Within CCSD(T)//PBE0-D3(BJ), the gas-phase reaction Si(NMe2) → Si + NMe2 (remark: not checked against measurements) is found to have a bond dissociation enthalpy at 298 K of 381.7 kJ/mol.

a free-standing (100) film of 6 cation layers cut from antipolar orthorhombic (Pbca) HfO2 (indexed on a 10.0 × 5.2 × 5.0 Å cell, at -1.5% biaxial strain, bare) was studied in r²SCAN+rVV10 (remark: not checked against measurements; the k-mesh can miss a band edge), where its electron affinity (from the bulk band edge, face with the higher vacuum level) equals 3.26 eV and its electron affinity (from the bulk band edge, face with the lower vacuum level) equals 2.91 eV.